Simulation summary

HISS gives the (010) surface of Ti4W [P21/m] (6.9 Å film) a vacuum work function of 4.63 eV.